DFT results

When rhombohedral Ti4Rh3 in #148 is calculated with optB88-vdW, the density of states within about 0.4 eV of the Fermi energy is 1.107 states/eV per atom.

We ran DFT-PBEsol on a neutral missing Cr atom (next to 2 Cr and 6 V) in cubic V3Cr5 in #229 (32-atom simulation cell) and found that its density of states within about 0.4 eV of the Fermi energy is 0.879 states/eV per atom.

We ran DFT-PBEsol on tetragonal MnFeCu2Te4 in #111 (remark: not the ground state) and found that its heat of formation is -0.01 eV atom⁻¹.

We ran DFT-PBEsol on tetragonal CaPdAgSi2 in #119 and found that its calculated electronic band gap is 0.00 eV.

When a neutral missing Mo atom in orthorhombic Zr2MoGe6 in #21 (36-site supercell, all Δμ = 0 relative to the elemental phases) is calculated with rVV10 (remark: doubtful: it includes the strain energy of another functional's geometry), the E_f is 1.95 eV.

When Y2Sc2GaN5 in R3m is calculated with DFT-r2SCAN, the lattice constant a is 3.277 Å and the c is 39.49 Å.

When orthorhombic ordered TaW0.25Mo0.75 in #47 is calculated with DFT-r2SCAN, the lattice constant a is 3.218 Å, the cell length b is 4.551 Å and the c is 9.103 Å.

We ran DFT-HSE06 on monoclinic Zn2HfSnO6 in #14 (remark: doubtful: it includes the strain energy of another functional's geometry) and found that its formation energy referenced to the Pnma phases of ZnHfO3 and ZnSnO3 is -0.707 meV/atom.

We ran DFT-r2SCAN on Sc2Pd2Pb in P4/mbm and found that its volume per atom is 19.5 A^3/atom.

We ran DFT-HSE06 on a neutral Cs-on-K antisite defect (site 2 of 2) in rhombohedral CsK2YI6 in #146 (30-atom simulation cell) and found that its calculated largest eigenvalue gap in the neighborhood of the Fermi level is 4.657 eV and its calculated electronic gap between occupied and empty levels is 4.657 eV.

When Tl2ZnSnSe4 in I-42m is calculated with DFT-PBEsol (remark: without LO-TO splitting), the highest Γ-point phonon frequency is 243 cm^-1.

We ran MACE-MPA-0 (machine-learned potential) on rhombohedral La2CrNiO6 in #148 and found that its highest Γ-point phonon frequency of the simulation cell is 538.6 cm^-1 and its formation energy referenced to the R-3c phases of LaNiO3 and LaCrO3 is -21.70 meV/atom.